First-principles data

Rb2Ni(SO4)2·6H2O in P2_1/c was studied in r2SCAN+U, where its rubidium electric field gradient (Vzz) equals 1.47 ×10²¹ V/m², its Rb quadrupolar asymmetry parameter ηQ equals 0.79, its unsigned quadrupole coupling constant (QCC) of Rb equals 4.73 MHz, its position of the highest-frequency peak in the rubidium NQR spectrum equals 2.60 MHz, its nickel electric field gradient (Vzz) equals -2.79 ×10²¹ V/m² and its Ni quadrupolar asymmetry parameter ηQ equals 0.40.
Nd2NiO4 in P42/ncm was studied in DFT-HSE06 (remark: 4f levels left out), where its calculated direct band gap equals 3.91 eV.